Calculated properties

With r2SCAN+rVV10, we obtain for C20H6F8N6O6 (#2) a linear pressure coefficient of Eg of -133 meV/GPa, a calculated V(dE_g/dV) of 1.67 eV, a calculated slope of the minimum direct gap vs. ln(V/V0) of 1.67 eV and a hydrostatic bulk modulus of 12.5 GPa. Calculations on C21H21OP (#146) with r2SCAN+rVV10 yield a linear pressure coefficient of Eg of -136 meV/GPa, a calculated V(dE_g/dV) of 1.57 eV, a calculated slope of the minimum direct gap vs. ln(V/V0) of 1.54 eV and a hydrostatic bulk modulus of 11.5 GPa. Calculations on C9H4MnN2O4 (#14) with r2SCAN+rVV10 yield a linear pressure coefficient of Eg of -66.2 meV/GPa, a calculated V(dE_g/dV) of 1.60 eV, a calculated slope of the minimum direct gap vs. ln(V/V0) of 1.58 eV, a d ln M/d ln V of 0.02 and a hydrostatic bulk modulus of 24.1 GPa. Calculations on lanthanum phosphinate (La(H2PO2)3) (#2) with r2SCAN meta-GGA yield a linear pressure coefficient of Eg of 111 meV/GPa, a calculated V(dE_g/dV) of -3.28 eV, a calculated slope of the minimum direct gap vs. ln(V/V0) of -3.47 eV and a hydrostatic bulk modulus of 29.4 GPa. Calculations on Ca2InRuO6 (C2/m) with r2SCAN meta-GGA yield a linear pressure coefficient of Eg of 4.0 meV/GPa, a calculated V(dE_g/dV) of -0.66 eV, a calculated slope of the minimum direct gap vs. ln(V/V0) of -0.52 eV, a d ln M/d ln V of 0.10 and a hydrostatic bulk modulus of 164 GPa. With r2SCAN meta-GGA, we obtain for OsGa3 (P42/mnm) a linear pressure coefficient of Eg of -10.2 meV/GPa, a calculated V(dE_g/dV) of 1.38 eV, a calculated slope of the minimum direct gap vs. ln(V/V0) of -0.33 eV and a hydrostatic bulk modulus of 135 GPa. With r2SCAN+rVV10, we obtain for Bi1 Ca4 O1 Sb1 (#107) a linear pressure coefficient of Eg of -46.1 meV/GPa, a calculated V(dE_g/dV) of 2.26 eV, a calculated slope of the minimum direct gap vs. ln(V/V0) of 1.58 eV and a hydrostatic bulk modulus of 49.0 GPa. With r2SCAN meta-GGA, we obtain for In1 Ir2 Sb1 Ta2 (#122) a linear pressure coefficient of Eg of 0.7 meV/GPa, a calculated V(dE_g/dV) of -0.13 eV, a calculated slope of the minimum direct gap vs. ln(V/V0) of -0.13 eV and a hydrostatic bulk modulus of 195 GPa. Calculations on B1 C1 Ca3 Cl2 N1 (#62) with r2SCAN meta-GGA yield a linear pressure coefficient of Eg of -25.3 meV/GPa, a calculated V(dE_g/dV) of 1.47 eV, a calculated slope of the minimum direct gap vs. ln(V/V0) of 1.47 eV and a hydrostatic bulk modulus of 58.1 GPa. Calculations on strontium yttrium tantalate (Sr2YTaO6) (#14) with r2SCAN meta-GGA yield a linear pressure coefficient of Eg of 15.2 meV/GPa, a calculated V(dE_g/dV) of -2.28 eV, a calculated slope of the minimum direct gap vs. ln(V/V0) of -2.77 eV and a hydrostatic bulk modulus of 150 GPa. With r2SCAN meta-GGA, we obtain for Ca1 N6 Ti4 (#63) a linear pressure coefficient of Eg of -12.1 meV/GPa, a calculated V(dE_g/dV) of 2.56 eV, a calculated slope of the minimum direct gap vs. ln(V/V0) of 0.51 eV and a hydrostatic bulk modulus of 211 GPa. Calculations on Cu1 O6 Pd1 Y2 (#14) with r2SCAN meta-GGA yield a linear pressure coefficient of Eg of -5.1 meV/GPa, a calculated V(dE_g/dV) of 0.94 eV, a calculated slope of the minimum direct gap vs. ln(V/V0) of 0.67 eV, a d ln M/d ln V of 0.06 and a hydrostatic bulk modulus of 186 GPa. Calculations on SrInGaF6 (P312) with r2SCAN meta-GGA yield a linear pressure coefficient of Eg of -284 meV/GPa, a calculated V(dE_g/dV) of 5.99 eV, a calculated slope of the minimum direct gap vs. ln(V/V0) of 5.68 eV and a hydrostatic bulk modulus of 21.1 GPa. With r2SCAN meta-GGA, we obtain for Au1 O2 Sc1 (#166) a linear pressure coefficient of Eg of -8.3 meV/GPa, a calculated V(dE_g/dV) of 1.17 eV, a calculated slope of the minimum direct gap vs. ln(V/V0) of 2.87 eV and a hydrostatic bulk modulus of 142 GPa. With r2SCAN meta-GGA, we obtain for BiMgF6 (R-3) a linear pressure coefficient of Eg of 14.3 meV/GPa, a calculated V(dE_g/dV) of -0.26 eV, a calculated slope of the minimum direct gap vs. ln(V/V0) of -0.96 eV, a d ln M/d ln V of -0.01 and a hydrostatic bulk modulus of 18.4 GPa. Calculations on Ca3WO6 (R-3) with r2SCAN meta-GGA yield a linear pressure coefficient of Eg of 15.8 meV/GPa, a calculated V(dE_g/dV) of -1.87 eV, a calculated slope of the minimum direct gap vs. ln(V/V0) of -1.87 eV and a hydrostatic bulk modulus of 118 GPa.